First-principles data

LaCuF4 [P4/mmm] was studied in DFT (PBEsol), where its volume per atom equals 14.2 Å3/atom.